Computed values

a single platinum adatom at a close-packed step of Nb(110) was studied in GGA-PBEsol (remark: the same calculation in r2SCAN+rVV10 missed its lab check on metal adatoms), where its adatom adsorption energy at the lower step edge, referenced to the isolated atom (negative if bound) equals -7.790 eV. Within rev-vdW-DF2, gaseous MgC10H27NSi2, the monomer of Mg2(hmds)2(C4H9)2 (C4H9 has SMILES [CH2-]CCC) (from the crystal with space group C2/c, 2 formula units per primitive cell) is found to have a total dipole moment μ_tot of 0.65 D. Within ωB97M-V without VV10//ωB97X-D3(BJ), gaseous Y(vinyl)3 (name: trivinylyttrium) (remark: not checked against measurements) is found to have a static electronic polarizability (αxx + αyy + αzz)/3 of 16.6 Å^3. An In atom (bonded to 6 O at 2.11 to 2.36 Å) in amorphous In-Ga-Zn oxide (In:Ga:Zn = 3:2:1) (defect-free, quenched sample 5) was studied in r²SCAN (remark: such values missed their lab check, which had only other elements; a learned potential made the glass), where its C_Q (e²qQ/h) of ¹¹⁵In equals 131 MHz and its quadrupolar asymmetry equals 0.40. Within r²SCAN+rVV10//rev-vdW-DF2, SiI2* dissociation to SiI* + I* over the hexagonal MoSi2(10-11) surface with Si termination (remark: not checked against measurements; the surface itself rearranges) is found to have an energy of reaction with all species adsorbed separately of -0.72 eV. Antimony solute on a ruthenium site at an edge ⟨a⟩ dislocation on the basal plane of hexagonal Ru in P63/mmc (Burgers vector b = 1/3⟨11-20⟩, dislocation line ∥ ⟨1-100⟩, glide plane (0001), defect spacing along the line 9.3 Å) was studied in GGA-PBEsol (remark: the same calculation in r2SCAN missed its lab check in other metals), where its Eb to the dislocation, positive if attractive equals 2.08 eV. A complex of vanadium at the silicon position and scandium at the silicon position in 4H-SiC (on two quasi-cubic Si lattice sites, total spin moment 0 μB in the 0 charge state and 1 μB in the -1 charge state, a metastable rather than ground state in the 0 charge state) was studied in HISS (remark: such values missed their lab check), where its vertical photoluminescence energy for electron capture at charge 0 equals 1.73 eV, its vertical optical transition energy for electron ionization at q = -1 equals 2.53 eV, its classical (Franck-Condon) emission energy for radiative hole capture at charge -1 equals 1.15 eV and its vertical photoionization energy for hole emission from charge state 0 equals 1.95 eV. A Ru atom (bonded to 5 C, and to 2 W of the surface) of intact adsorbed tricarbonyl(1,3-cyclohexadiene)ruthenium on clean (110) surface of tungsten (0.88 nm⁻² coverage) was studied in RPBE ΔSCF on r²SCAN+rVV10 geometries (remark: not checked against measurements; partly dissociated, with a bond stretched by over 18%; less sure for a transition metal in a compound), where its core-level Ru 3d5/2 binding-energy shift (relative to Ru bonded to 7 C in gaseous Ru(chd)(CO)3, after adding the adsorbate-free surface's work function) equals -2.35 eV. CH3CCHCCH2 on the θ-CuAl2(101) surface terminated by Al and Cu was studied in rev-vdW-DF2 (remark: this method missed its lab check), where its ΔE_form (ref. CH4(g) and H2(g)) equals 5.23 eV. gaseous As(CF3)3 (name: tris(trifluoromethyl)arsine) was studied in binary-encounter-Bethe (BEB) theory on Hartree-Fock orbitals with an ωB97M-V threshold (remark: this method missed its lab check), where its peak electron-impact TICS equals 14.6 Å². Within G0W0@ωB97X-D3(BJ)//ωB97X-D3(BJ), gaseous Mn(EtCp) (name: (ethylcyclopentadienyl)manganese) (remark: not checked against measurements) is found to have an EB of occupied level 13 (numbered from the HOMO, degenerate levels grouped) of 13.0 eV, an EB of occupied level 14 (numbered from the HOMO, degenerate levels grouped) of 13.2 eV, an EB of occupied level 15 (numbered from the HOMO, degenerate levels grouped) of 13.3 eV, an EB of occupied level 16 (numbered from the HOMO, degenerate levels grouped) of 13.6 eV, an EB of occupied level 17 (numbered from the HOMO, degenerate levels grouped) of 13.6 eV and an EB of occupied level 18 (numbered from the HOMO, degenerate levels grouped) of 13.7 eV. A complex of a missing zinc atom and nitrogen at the selenium position in zinc-blende ZnSe in F-43m (defect charge -2, point group C3v) was studied in RPBE at r²SCAN's lattice, where its mean N–Zn distance over 3 neighbors of the defect N atom in a 64-site cell with one k-point equals 1.958 Å. Within HSE, lead at the gallium position in tetragonal ordered Ga0.5Al0.5Sb in P-4m2 (ordered alloy) is found to have a minimum Pb–Sb interatomic distance in charge state +1 of 2.84 Å and an off-center distance of the Pb dopant, charge state +1 of 0.02 Å. The removal of one surface atom as InBr2(g) on initially clean InP(110) after adsorption of 12.2 Br atoms per nm² (surface unit cell of 1.47 nm²) was studied in rev-vdW-DF2//r²SCAN+rVV10 (remark: not checked against measurements; a rebuilt layer, which a real surface needn't reach; an upper bound), where its E_removal (easiest site found, any ligands from the surface) equals 2.63 eV. Within DD-PBE0 on HSE06 geometries, a complex of oxygen at the nitrogen position and oxygen at the nitrogen position in hexagonal BN (S = 1/2 center of roughly Cs symmetry in charge state +1, lattice constants from experiment) is found to have a net spin magnetization summed over all B sites of 0.79 electrons, a net spin magnetization summed over all N sites of 0.11 electrons and a net spin magnetization summed over all O sites of 0.11 electrons. Within ωB97M-V//r²SCAN+rVV10, the etch step (*Ge)2(*GeH)Ge(SH) + HF(g) + H2O(g) → (*Ge)(*GeH)GeF(SH) + *GeH + H2O(g) (HF breaking the Ge-Ge back bond, with H2O as the proton's relay) on Ge(100)-(2×1):H,SH in which every dimer carries one SH and one H and every SH sits on the same side of the row (Ge site with initial Ge–S 2.26 Å and Ge–Ge 2.45/2.46/2.50 Å, 1.28 nm² cell) (remark: r2SCAN+rVV10 missed its lab check on barriers) is found to have a reaction barrier with respect to the adsorbed reactant of 2.33 eV, an energy of the TS referenced to the separated reactants of 1.32 eV and a barrier for the reverse step, starting from the adsorbed products of 1.38 eV. the fifth transition state in the aqueous cleavage of the B-N bond of B(NH2)(OH)-NHB(NH2)2 (a cluster model of boron nitride) by water (3 further explicit waters, in pure water, associative path; at this point: B-N breaks) was studied in B3LYP-D4/C-PCM, where its B–N distance to the leaving group equals 2.105 Å and its magnitude of the unstable-mode frequency equals 283 cm-1. the reaction HCO* → CH* + O* on NiAl(100) was studied in non-spin-polarized r²SCAN+rVV10//rev-vdW-DF2 (remark: the same calculation in rev-vdW-DF2 missed its lab check; these minima needn't be the lowest), where its forward reaction barrier relative to the local minimum directly before the TS equals 0.458 eV and its intrinsic reverse barrier from the local minimum adjoining the transition state on the product side equals 1.510 eV. a Si dangling bond (backed by one Ge, one O and one Si) near the interface of HfO2/SiO2 on Si0.5Ge0.5(001) strained to Si (0.4 Å into the Si0.5Ge0.5 from interface 4, the lower (001) face of Si0.5Ge0.5 against SiO2, total charge 0, reaction: Si-H + HF → Si-F + H2) was studied in r²SCAN + transition-state theory with a kT/h prefactor (remark: one path at one site in one model; not checked against measurements), where its log10 of the ZPE-corrected forward rate constant in s⁻¹ at 125 °C equals -5.6, its log10 of the ZPE-corrected forward rate constant in s⁻¹ at 400 °C equals 2.2, its log10 kr (s⁻¹, ZPE-corrected, T = 125 °C) equals -19.6 and its log10 kr (s⁻¹, ZPE-corrected, T = 400 °C) equals -6.1. Within r²SCAN + T-matrix and Boltzmann transport, nitrogen at the oxygen position in corundum-type Ga2O3 (charge state +5, off-site N (interstitial–vacancy-like), free-carrier scattering neglected, defect concentration 1×10²⁰ cm⁻³) (remark: this method missed its lab check on dopants that give free carriers; the defect's scattering is probably a little low) is found to have a lattice thermal conductivity perpendicular to the c axis at 300 K of 10.1 W m-1 K-1 and a κph(300 K) along c of 11.0 W m-1 K-1. The reaction 1/2 Cl2(g) → Cl(surface) on initially adsorbate-free β-Si3N4(0001) surface in a rearranged configuration, carrying adsorbed Cl at 5.3/nm² (surface unit cell of 1.50 nm²) was studied in rev-vdW-DF2//r²SCAN+rVV10 (remark: not checked against measurements; a rebuilt layer, which a real surface needn't reach; its edge-sharing tetrahedra may be unusually reactive), where its avg. reaction energy, zero to current coverage equals -2.18 eV and its average ΔE of reaction over the coverage range from 4.0 per nm² to the present coverage equals -1.82 eV. Within HSE, a near-interface H_i at the GaN(0001)/Al2SiO5 interface (in the GaN layer, 3.9 Å from its Ga-polar (0001) boundary with Al2SiO5 (interface 1), +1 state bonded to 1 N, -1 state to 3 Ga) (remark: one site in one model; the H stays a proton, with its electrons on the stack's own atoms; its depth differs with its charge; this method missed its lab check) is found to have an effective correlation energy U for defect charge q = 0 of -1.37 eV. a single Zr-for-Si substitution in the terminating Co/Si plane of CoSi(100) was studied in RPBE on rescaled rev-vdW-DF2 geometries (remark: the same calculation in rev-vdW-DF2 missed its lab check on pure metals; the clean slab may be magnetic), where its E_sub (Zr replacing Si, solid Zr and Si as references) equals 0.08 eV. Within ωB97M-V//ωB97X-D3(BJ), the gas-phase dissociative ionization e⁻ + SbMe2(SMe) → SbMe2 + SMe⁺ (rearranged) + 2 e⁻ (remark: not checked against measurements) is found to have a 0 K thermochemical threshold energy of 10.37 eV. Within r²SCAN, a Zn atom (bonded to 4 O at 1.92 to 2.08 Å) in amorphous In-Ga-Zn oxide (In:Ga:Zn = 1:1:4) (defect-free, quenched sample 6) (remark: such values missed their lab check; a learned potential made the glass) is found to have a ⁶⁷Zn quadrupole coupling constant (C_Q) of 20.8 MHz and a quadrupolar asymmetry of 0.77. Chromium diffusion by exchange with a vacancy in cubic RuAl in Pm-3m (on the Ru sublattice, in a pair with one Ru vacancy) was studied in RPBE on r²SCAN geometries (remark: not checked against measurements; an upper bound; activation energies built on it missed their lab check), where its migration barrier in all three dimensions equals 2.04 eV and its highest transition-state energy among the impurity hops, referenced to the ground-state impurity–vacancy complex equals 1.85 eV. Within RPBE on r²SCAN geometries, Mg migration by the vacancy mechanism in V2N in P-31m (on V's site, paired with a vacancy of V) (remark: not checked against measurements) is found to have a binding energy of the solute–vacancy pair (positive values mean binding) of 0.24 eV. Within PBE0-D3(BJ)//ωB97X-D3(BJ), the reactant complex of the gas-phase ligand exchange Mo((CH3)3CN)2(N(CH3)2)2 + Al(CH3)3 → Mo((CH3)3CN)2(N(CH3)2)(CH3) + Al(N(CH3)2)(CH3)2 (in the singlet electronic state) (remark: not checked against measurements) is found to have an enthalpy minus the summed enthalpies of the isolated reactants, all at 298 K of -106.5 kJ/mol. Within LDA on r²SCAN+rVV10 geometries, a short-circuited TiN(111)/AlN(0001)/TiN(111) capacitor with a wurtzite film and Ti-terminated electrodes (8 cation planes thick, rock-salt TiN strained to fit the film, abrupt single-domain model, with 1 N added for each outermost cation at its top interface, polarized toward the top interface) (remark: not checked against measurements; sensitive to spin in the reference capacitor) is found to have a Δ(E_CBM − EF) at the top interface relative to the stoichiometric termination of 0.64 eV. wurtzite-structure GaN containing 2.08 at.% lithium and 4.17 at.% hafnium relative to total cations (no applied stress, one quasirandom Ga45Hf2LiN48 supercell, lowest-energy route found for polarity inversion of 48 f.u., path unconstrained) was studied in HSE06 on r²SCAN+rVV10 geometries, where its theoretical band gap (at the transition state) equals 2.81 eV. a Si vacancy near the interface of HfO2/SiO2 on Si(110) (4.4 Å into the Si from interface 1, the upper (110) face of Si against SiO2, at a site bonded to 4 Si) was studied in HSE (remark: one site in one model; a nearby site is lower; a lower state of another sort isn't counted; this method missed its lab check), where its vertical charge transition level above the Si VBM (charge -1 → -2) equals 1.22 eV, its Franck-Condon shift in the final state of the -1 → -2 charge transition equals 0.31 eV, its vertical charge transition level above the Si VBM (charge -2 → -1) equals 0.64 eV, its Franck-Condon shift in the final state of the -2 → -1 charge transition equals 0.27 eV and its mass-weighted displacement ΔQ between charge states -1 and -2 equals 2.6 amu^½ Å. Within PBEsol on HSE06 geometries, a complex of lithium at the aluminum position and gallium at the aluminum position in wurtzite AlN in P63mc (charge 0, spin 1, about Cs symmetry, nucleus: Li with 4 N at 1.90 to 2.27 Å, part of the defect, 2.21 Å from the atom with the most spin) is found to have an isotropic hyperfine constant a(⁷Li) of -5.83 MHz, an axial component b of the ⁷Li hyperfine tensor (A∥ = A_iso + 2b) of -0.84 MHz, a ⁷Li quadrupole coupling constant (QCC) of 0.34 MHz and a site spin magnetisation (Voronoi-cell integration) of 0.057 electrons.